Within HSE06-D3(BJ) on r2SCAN+rVV10 geometries, an isolated NO molecule on unsupported graphene with a V_6 pore (one hexagon removed) terminated by 6 H atoms, one per edge atom (at its physisorption site) is found to have a total spin moment M_s of 1 μ_B. a Ga vacancy near the HfO2/GaN(0001) interface (depth 4.2 Å in GaN, interface 2 = N-polar (000-1) GaN meeting HfO2, 4 N nearest neighbours) was studied in DFT-HSE06 (remark: one site in one model; the defect moves or rebonds away from this site), where its net spin moment, q = +1 equals 0.00 μ_B and its shortest distance between N atoms on opposite sides of the vacancy, charge state +1 equals 1.13 Å. Zn substituting for Al near the a-Al2O3/a-In3GaZn2O8 interface (a-Al2O3 side, 2.3 Å from interface 2, site with 4 O nearest neighbors) was studied in DFT-HSE06 (remark: one site in one model), where its net spin moment, q = -1 equals 0.00 μ_B, its closest-neighbor bond length of the Zn atom, to O, charge state -1 equals 1.876 Å and its IAO charge of the Zn atom, charge state -1 equals 1.55 e. Within DFT-HSE06, C_i near SiO2/4H-SiC on the polar (0001) and (0001̄) faces (model 3) (3.6 Å into the 4H-SiC from interface 2, the C face, (000-1), of 4H-SiC against SiO2, bonded to 1 C + 3 Si at charge +2, bonded to 1 C + 3 Si at charge -2) (remark: one site in one model; its depth differs with its charge) is found to have a net spin moment, q = -2 of 0.00 μ_B, a minimum bond length at the C atom (C–C bond), charge state -2 of 1.561 Å and an IAO charge of the C atom, charge state -2 of -0.76 e. Within r2SCAN+rVV10, one O2 molecule on free-standing monolayer 1H-MoS2 with two S vacancies on opposite faces, placed as close as they can be (dissociative adsorption, chemisorbed) (remark: one such state, which may not be the lowest) is found to have a total spin moment M_s of 0.00 μ_B. V_O with added N near the a-HfO2/a-Al2O3 interface (z = 0.1 Å into amorphous Al2O3, with z = 0 at interface 1) was studied in DFT-HSE06 (remark: one site in one model), where its net spin moment, q = +4 equals 1 μ_B, its closest-neighbor bond length of the N atom, to O, charge state +4 equals 1.289 Å, its IAO charge of the N atom, charge state +4 equals 0.10 e and its largest Hirshfeld-projected spin on any one atom, an N atom, charge state +4 equals 0.49 μ_B. Within DFT-HSE06, interstitial H near the interface of SiO2 on the polar faces of GaN (1.8 Å into the amorphous SiO2 from interface 1, the Ga face, (0001), of GaN against SiO2, bonded to 1 O at charge +1, bonded to 1 Ga at charge -1) (remark: one site in one model) is found to have a net spin moment, q = +1 of 0.00 μ_B, a closest-neighbor bond length of the H atom, to O, charge state +1 of 0.967 Å and an IAO charge of the H atom, charge state +1 of 0.42 e. Si on Hf's site near the interface of monoclinic HfO2(001) on amorphous SiO2 (site bonded to 7 O atoms, 3.9 Å on the monoclinic HfO2 side of interface 1) was studied in DFT-HSE06 (remark: one site in one model), where its net spin moment, q = +1 equals 1 μ_B, its closest-neighbor bond length of the Si atom, to O, charge state +1 equals 1.643 Å, its IAO charge of the Si atom, charge state +1 equals 1.72 e and its largest Hirshfeld-projected spin on any one atom, an O atom, charge state +1 equals 0.62 μ_B. Within DFT-HSE06, Al2O3/GaN(0001) with N_O near the interface (z = 0.8 Å into the a-Al2O3 from interface 1, GaN Ga face (0001) against amorphous Al2O3, coordinated by 2 Al and 1 Ga) (remark: one site in one model) is found to have a net spin moment, q = +1 of 0.00 μ_B, a closest-neighbor bond length of the N atom, to O, charge state +1 of 1.462 Å and an IAO charge of the N atom, charge state +1 of -0.58 e. Within HSE06+D3(BJ), S on O's site near the interface of amorphous HfO2 on monolayer MoS2 (5.5 Å into the amorphous HfO2 from interface 2, at a site bonded to 3 Hf) (remark: one site in one model) is found to have a net spin moment, q = 0 of 0.00 μ_B, a closest-neighbor bond length of the S atom, to Hf, charge state 0 of 2.503 Å and an IAO charge of the S atom, charge state 0 of -0.50 e. Within DFT-HSE06, a (V_O + 2H) defect near the interface of orthorhombic Hf0.5Zr0.5O2(100) on an amorphous SiO2 layer (z = 1.9 Å into amorphous SiO2, with z = 0 at interface 1) (remark: one site in one model; the passivant doesn't stay bonded at the defect) is found to have a net spin moment, q = 0 of 0.00 μ_B. Within DFT-HSE06, a near-interface O vacancy complexed with 2 H atoms at a-Al2O3/β-Ga2O3(-201) (at a depth of 3.3 Å inside the β-Ga2O3, measured from interface 1) (remark: one site in one model) is found to have a net spin moment, q = +1 of 1 μ_B and a largest Hirshfeld-projected spin on any one atom, an Ga atom, charge state +1 of 0.21 μ_B.